Calculations on P replacing C in Ti6GaC (R-3) (1 of 4 replaced) with r²SCAN+SOC yield a density of states within about 0.4 eV of the Fermi level of 0.961 states/eV per atom. Calculations on a neutral Sb-site vacancy in RhGaSb (F-43m) (24 atoms/cell) with DFT (PBEsol) yield a density of states within about 0.4 eV of the Fermi level of 0.492 states/eV per atom. With DFT (PBEsol), we obtain for Ba9SrCa2 (P4/mmm) a density of states within about 0.4 eV of the Fermi level of 1.390 states/eV per atom. Calculations on RuFeIr4 (Pmmm) with optB88-vdW yield a density of states within about 0.4 eV of the Fermi level of 1.044 states/eV per atom, a spin polarisation near the Fermi level of -1.18 % and a largest spin moment on one atom of 2.322 μB. Calculations on I replacing S (site 2 of 3) in a sheet of MoVS3Se (8.33% I substitution) with MGGAC yield a density of states within about 0.4 eV of the Fermi level of 0.433 states/eV per atom. With hybrid DFT (HSE06), we obtain for Cl substituting for S (site 1 of 2) in CsCoS2 (Immm) (1 in 16) a density of states within about 0.4 eV of the Fermi level of 0.123 states/eV per atom, a spin polarisation near the Fermi level of 47.89 %, a net spin moment of the cell of 29 μB and a largest spin moment on one atom of 2.750 μB. With SOGGA, we obtain for Ca at a substitutional site in body-centered cubic Au (1 of 32 replaced) a density of states within about 0.4 eV of the Fermi level of 0.284 states/eV per atom. With WC, we obtain for Po3Se (Im-3m) a density of states within about 0.4 eV of the Fermi level of 0.630 states/eV per atom, a highest zone-centre vibration of the computed cell of 119.7 cm⁻¹, a Poisson's ratio (Hill average) of 0.416, a longitudinal speed of sound in a polycrystal of 2.813 km/s, a transverse speed of sound in a polycrystal of 1.068 km/s and an elastic Debye temperature of 112.3 K. Calculations on a neutral In-site vacancy (site 1 of 2) in In5Ga3Te8 (I4/mmm) (32 atoms/cell) with DFT (PBEsol) yield a density of states within about 0.4 eV of the Fermi level of 0.382 states/eV per atom. With DFT (r2SCAN), we obtain for Ba2S (P4/nmm) a density of states within about 0.4 eV of the Fermi level of 0.761 states/eV per atom. With mBEEF, we obtain for Y2Ga6As3N5 (Amm2) a density of states within about 0.4 eV of the Fermi level of 0.046 states/eV per atom. With DFT (LDA), we obtain for neutral antisite Cu on the La sublattice in Ca2LaCu (P4mm) (32 atoms/cell) a density of states within about 0.4 eV of the Fermi level of 1.055 states/eV per atom. Calculations on Mo replacing Fe (site 1 of 4) in Fe4Co4PtNi (P4mm) (1 of 16 replaced) with DFT (PBEsol) yield a density of states within about 0.4 eV of the Fermi level of 0.930 states/eV per atom, a spin polarisation near the Fermi level of -46.21 % and a largest spin moment on one atom of 2.828 μB. With DFT (PBEsol), we obtain for Ta3CrSe8 (P-6m2) (remark: not the ground state) a density of states within about 0.4 eV of the Fermi level of 0.641 states/eV per atom, a spin polarisation near the Fermi level of 15.61 % and a largest spin moment on one atom of 2.854 μB. With hybrid DFT (HSE06), we obtain for Cd replacing In in InCu3O2 (Ibam) (16.7% Cd substitution) a density of states within about 0.4 eV of the Fermi level of 0.083 states/eV per atom. With DFT (r2SCAN), we obtain for Li substituting for Au in MgAu2Sn (P4/mmm) (1 in 16) a density of states within about 0.4 eV of the Fermi level of 0.324 states/eV per atom. Calculations on TaMnRuGa (F-43m) with GAM yield a density of states within about 0.4 eV of the Fermi level of 0.776 states/eV per atom, a spin polarisation near the Fermi level of -79.59 % and a largest spin moment on one atom of 1.264 μB. Calculations on a neutral Fe-on-Rh antisite (site 2 of 5) in CrFeRh14 (P4/mmm) (32-atom cell) with DFT (r2SCAN) yield a density of states within about 0.4 eV of the Fermi level of 1.123 states/eV per atom, a spin polarisation near the Fermi level of 12.91 %, a net spin moment of the cell of 13.66 μB and a largest spin moment on one atom of 3.432 μB. Calculations on a neutral Sc-site vacancy in Sc6Al2N (Fm-3m) (36 atoms/cell) with DFT (r2SCAN) yield a density of states within about 0.4 eV of the Fermi level of 0.809 states/eV per atom. With DFT (r2SCAN), we obtain for neutral antisite Ag on the Zr sublattice in ZrAg3S4 (P-43m) (32 atoms/cell) (remark: doubtful: the average over energy may be far from the value at the Fermi level itself, and can even change the other way) a density of states within about 0.4 eV of the Fermi level of 0.681 states/eV per atom. With r²SCAN+D3(BJ), we obtain for Y3Pd2Al7 (R-3m) a density of states within about 0.4 eV of the Fermi level of 0.445 states/eV per atom. Calculations on a neutral Se-site vacancy (next to 1 Mo and 2 Ta) in a sheet of TaMoSe4 (36 atoms/cell) with DFT (r2SCAN) yield a density of states within about 0.4 eV of the Fermi level of 0.374 states/eV per atom. With hybrid DFT (HSE06), we obtain for Mg2CrMn3S8 (R-3m) a density of states within about 0.4 eV of the Fermi level of 0.270 states/eV per atom, a spin polarisation near the Fermi level of 100 % and a largest spin moment on one atom of 4.153 μB. With DFT (PBEsol), we obtain for neutral antisite In on the Zn sublattice in Zn2In3 (P63/mmc) (30 atoms/cell) a density of states within about 0.4 eV of the Fermi level of 0.366 states/eV per atom. With rVV10, we obtain for Ru replacing Pt in PtTe (R-3m) (1 of 14 replaced) a density of states within about 0.4 eV of the Fermi level of 0.561 states/eV per atom. Calculations on Ag replacing Pd in LaPdP (P63/mmc) (1 of 8 replaced) with optB88-vdW (remark: doubtful) yield a density of states within about 0.4 eV of the Fermi level of 0.510 states/eV per atom. Calculations on Pd replacing Cu (14-fold site) in Cu17In2 (R-3m) (1 of 34 replaced) with DFT (PBEsol) yield a density of states within about 0.4 eV of the Fermi level of 0.348 states/eV per atom. Calculations on Li replacing Au in Y4AuCu2Zn (R-3m) (1 of 4 replaced) with optB88-vdW yield a density of states within about 0.4 eV of the Fermi level of 0.799 states/eV per atom. Calculations on Nb12AlSi5C6 (P-62m) with vdW-DF-C09 (remark: doubtful: the average over energy may be far from the value at the Fermi level itself, and can even change the other way) yield a density of states within about 0.4 eV of the Fermi level of 0.393 states/eV per atom. Calculations on Zr3PdAl3Ge2 (P31m) with sX-LDA yield a density of states within about 0.4 eV of the Fermi level of 0.545 states/eV per atom. Calculations on Ca5InGa2 (Fmmm) with DFT (r2SCAN) yield a density of states within about 0.4 eV of the Fermi level of 0.712 states/eV per atom. With r²SCAN+SOC, we obtain for a neutral Cu-site vacancy in AuCu2Zn (P4/mmm) (32 atoms/cell) a density of states within about 0.4 eV of the Fermi level of 0.293 states/eV per atom.